DFT results

| compound | case | theory | remark | shift of the onset of the O K-edge absorption (relative to the same atom without the defect) [eV] | shift of the centroid of the O K-edge absorption (relative to the same atom without the defect) [eV] |
|---|---|---|---|---|---|
| InGaZnO4 (amorphous) | O atom (neighbours Ga at 1.92 Å (which has 4 O), Zn at 1.97 Å (4 O), In at 2.13 Å (5 O), Zn at 2.25 Å (5 O); 2.48 Å from the defect) at an O vacancy (charge 0; the missing O was bonded to 3 In and 1 Ga; nearest metals Ga at 1.8 Å, In at 2.0 Å, In at 2.3 Å, In at 2.6 Å and Ga at 3.6 Å) | LAK with a full core hole on r2SCAN geometries | such values missed their lab check; a learned potential made the glass; it may ionize in a larger cell | -0.66 | -0.22 |